Simulation summary

Q: What does HSE06 ΔSCF on r2SCAN+rVV10 geometries give for a V atom (in C6H16O4V; bonded to 4 O, and to O of the surface) of the adsorbed product of the step O-VO(OiPr)2* + H2O → O-V(OH)2(OiPr)2* (earlier: VO(OiPr)3 binds at O-H and loses OiPr as iPrOH) on hydroxylated α-cristobalite SiO2(101) (single silanols, 4.9 OH/nm²) (adsorbed at an areal density of 0.61/nm²) (remark: its lab check passed, but had no case like this; its calibration, in a metal, may not carry over; the product may have lower forms; less sure, as electrons probably drifted into a level that the hole pulls down; less sure for a transition metal in a compound)?
A: The V 2p3/2 binding energy (referenced to the vacuum level of the adsorbate-free surface, calibrated to one measured line) is 523.90 eV.

Q: What does r2SCAN ΔSCF on r2SCAN+rVV10 geometries give for a V atom (in C6H18N3V; bonded to 3 N, and to Si of the surface) of the adsorbed product of the step Si-H* + V(NMe2)4 → Si-V(NMe2)3* + HNMe2 on Si(100)-(2×1):H with H–Si–Si–H dimers (adsorbed at an areal density of 0.85/nm²) (remark: its lab check passed, but had no case like this; its calibration, in a metal, may not carry over; the product may have lower forms; about the mean of a spin-split line; less sure for a transition metal in a compound)?
A: The V 2p3/2 binding energy (referenced to the vacuum level of the adsorbate-free surface, calibrated to one measured line) is 518.43 eV.